With HSE06 on r²SCAN geometries, we obtain for an H atom (of a hydroxyl; nearest O at 0.968 and 2.75 Å; its O has Zn at 2.20 Å (which has 4 O), In at 2.24 Å (6 O), In at 2.26 Å (5 O)) at interstitial H (charge -1; as a hydroxyl; nearest metals In at 2.6 Å, Zn at 2.6 Å, In at 2.7 Å, Ga at 2.8 Å and Ga at 3.0 Å) in amorphous In-Ga-Zn oxide (In:Ga:Zn = 3:2:1) (remark: such values missed their lab check, which had only other elements; a learned potential made the glass; it may ionize in a larger cell; metals trap two of the electrons, and in HSE06 such forms are almost never as stable as charge +1) a ²H quadrupole coupling constant C_Q of 0.304 MHz and an EFG asymmetry parameter η of 0.04.
Calculations on an H atom (neighbours Ga at 1.66 Å (which has 4 O), Zn at 1.77 Å (4 O); nearest O at 2.43 and 2.48 Å) at an O vacancy holding one H (charge -1; as H on metal; the missing O was bonded to 2 In and 1 Zn; nearest metals In at 1.8 Å, In at 1.9 Å, Zn at 2.2 Å, Ga at 2.8 Å and Ga at 3.0 Å) in amorphous InGaZnO4 with HSE06 on r²SCAN geometries (remark: such values missed their lab check, which had only other elements; a learned potential made the glass; the structure isn't a minimum in HSE06; it may ionize in a larger cell; metals trap two of the electrons, and in HSE06 such forms are almost never as stable as charge +1) yield a ²H quadrupole coupling constant C_Q of 0.065 MHz and an EFG asymmetry parameter η of 0.28.
With r²SCAN, we obtain for an H atom (neighbours Zn at 1.64 Å (which has 3 O), In at 2.18 Å (5 O); nearest O at 2.56 and 2.60 Å) at interstitial H (charge -1; as H on metal; nearest metals Zn at 1.6 Å, In at 2.2 Å, Zn at 2.4 Å, Zn at 3.1 Å and In at 3.3 Å) in amorphous InZnO_x (In/Zn = 1/2) (remark: such values missed their lab check, which had only other elements; a learned potential made the glass; usually not the lowest form at this charge) a ²H quadrupole coupling constant C_Q of 0.042 MHz and an EFG asymmetry parameter η of 0.43.
With LAK on r²SCAN geometries, we obtain for an H atom (of a hydroxyl; nearest O at 0.987 and 1.89 Å; its O has Zn at 2.06 Å (which has 4 O), Zn at 2.09 Å (4 O), In at 2.27 Å (4 O)) at an O vacancy holding two H (charge +2; as one H on metal and a hydroxyl; the missing O was bonded to 2 In, 1 Ga and 1 Zn; nearest metals In at 2.2 Å, Zn at 2.2 Å, In at 2.3 Å, Ga at 2.3 Å and In at 3.4 Å) in amorphous indium gallium zinc oxide with an atomic ratio of In:Ga:Zn = 5:1:3 (remark: such values missed their lab check, which had only other elements; a learned potential made the glass) a ²H quadrupole coupling constant C_Q of 0.233 MHz and an EFG asymmetry parameter η of 0.02.
With HSE06 on r²SCAN geometries, we obtain for an H atom (of a hydroxyl; nearest O at 0.981 and 1.88 Å; its O has In at 2.16 Å (which has 6 O), In at 2.25 Å (5 O)) at interstitial H (charge +1; as a hydroxyl; nearest metals In at 2.6 Å, In at 2.6 Å, In at 2.6 Å, In at 2.8 Å and In at 3.4 Å) in amorphous In-Zn oxide (In:Zn = 5:1) (remark: such values missed their lab check, which had only other elements; a learned potential made the glass) a ²H quadrupole coupling constant C_Q of 0.249 MHz and an EFG asymmetry parameter η of 0.07.
With LAK on r²SCAN geometries, we obtain for an H atom (neighbours Ga at 1.63 Å (which has 4 O), Zn at 1.77 Å (3 O); nearest O at 2.75 and 2.84 Å; H at 2.15 Å) at an O vacancy holding two H (charge 0; as two H on metals; the missing O was bonded to 2 Ga and 1 Zn; nearest metals Zn at 1.7 Å, Ga at 2.3 Å, Ga at 2.3 Å, Zn at 3.4 Å and Ga at 3.4 Å) in amorphous GaZnO_x (Ga/Zn = 1/2) (remark: such values missed their lab check, which had only other elements; a learned potential made the glass) a ²H quadrupole coupling constant C_Q of 0.087 MHz and an EFG asymmetry parameter η of 0.14.
Calculations on an H atom (of a hydroxyl; nearest O at 0.986 and 1.76 Å; its O has In at 2.09 Å (which has 5 O), In at 2.16 Å (6 O)) at interstitial H (charge +1; as a hydroxyl; nearest metals Ga at 2.4 Å, In at 2.5 Å, In at 2.5 Å, Zn at 2.7 Å and Ga at 2.9 Å) in amorphous indium gallium zinc oxide with an atomic ratio of In:Ga:Zn = 1:3:2 with HSE06 on r²SCAN geometries (remark: such values missed their lab check, which had only other elements; a learned potential made the glass) yield a ²H quadrupole coupling constant C_Q of 0.225 MHz and an EFG asymmetry parameter η of 0.12.
Calculations on an H atom (neighbours In at 1.81 Å (which has 5 O), In at 1.82 Å (5 O); nearest O at 2.50 and 2.59 Å) at interstitial H (charge -1; as H on metal; nearest metals In at 1.8 Å, In at 1.8 Å, In at 3.2 Å, In at 3.5 Å and In at 3.6 Å) in amorphous InZnO_x (In/Zn = 2/1) with r²SCAN (remark: such values missed their lab check, which had only other elements; a learned potential made the glass; usually not the lowest form at this charge; includes a lasting rearrangement of the glass) yield a ²H quadrupole coupling constant C_Q of 0.080 MHz and an EFG asymmetry parameter η of 0.18.
With HSE06 on r²SCAN geometries, we obtain for an H atom (of a hydroxyl; nearest O at 0.982 and 1.89 Å; its O has Ga at 1.87 Å (which has 4 O), Ga at 2.00 Å (5 O)) at interstitial H (charge -1; as a hydroxyl; nearest metals Ga at 2.3 Å, Ga at 2.4 Å, Ga at 2.6 Å, Ga at 3.0 Å and In at 3.3 Å) in amorphous InGaO_x (In/Ga = 1/2) (remark: such values missed their lab check, which had only other elements; a learned potential made the glass; metals trap two of the electrons, and in HSE06 such forms are almost never as stable as charge +1) a ²H quadrupole coupling constant C_Q of 0.242 MHz and an EFG asymmetry parameter η of 0.10.
Calculations on an H atom (of a hydroxyl; nearest O at 0.965 and 2.69 Å; its O has Zn at 2.13 Å (which has 5 O), In at 2.21 Å (6 O), Zn at 2.21 Å (5 O)) at interstitial H (charge -1; as a hydroxyl; nearest metals In at 2.7 Å, Zn at 2.7 Å, Zn at 2.7 Å, Ga at 2.9 Å and Zn at 3.0 Å) in amorphous In-Ga-Zn oxide (In:Ga:Zn = 2:1:2) with HSE06 on r²SCAN geometries (remark: such values missed their lab check, which had only other elements; a learned potential made the glass; metals trap two of the electrons, and in HSE06 such forms are almost never as stable as charge +1; includes a lasting rearrangement of the glass) yield a ²H quadrupole coupling constant C_Q of 0.312 MHz and an EFG asymmetry parameter η of 0.04.
Calculations on an H atom (of a hydroxyl; nearest O at 0.972 and 1.93 Å; its O has Zn at 2.09 Å (which has 5 O), In at 2.21 Å (6 O), In at 2.39 Å (6 O)) at interstitial H (charge -1; as a hydroxyl; nearest metals In at 2.5 Å, In at 2.6 Å, Zn at 2.6 Å, Zn at 2.7 Å and Zn at 2.7 Å) in amorphous indium gallium zinc oxide with an atomic ratio of In:Ga:Zn = 3:1:2 with LAK on r²SCAN geometries (remark: such values missed their lab check, which had only other elements; a learned potential made the glass; metals trap two of the electrons, and in HSE06 such forms are almost never as stable as charge +1; includes a lasting rearrangement of the glass) yield a ²H quadrupole coupling constant C_Q of 0.274 MHz and an EFG asymmetry parameter η of 0.06.
With r²SCAN, we obtain for an H atom (of a hydroxyl; nearest O at 0.995 and 1.54 Å; its O has In at 2.11 Å (which has 5 O), In at 2.18 Å (5 O), In at 2.27 Å (6 O)) at interstitial H (charge -1; as a hydroxyl; nearest metals Ga at 2.3 Å, Ga at 2.6 Å, In at 2.6 Å, Ga at 2.7 Å and In at 2.7 Å) in amorphous In-Ga oxide (In:Ga = 1:1) (remark: such values missed their lab check, which had only other elements; a learned potential made the glass; metals trap two of the electrons, and in HSE06 such forms are almost never as stable as charge +1; includes a lasting rearrangement of the glass) a ²H quadrupole coupling constant C_Q of 0.193 MHz and an EFG asymmetry parameter η of 0.06.